DFT results

Q: What does DFT-r2SCAN give for Mg2CdZnS4 in Cm (at 6 GPa)?
A: The harmonic average of the effective mass of holes over crystal directions is 0.549 m0.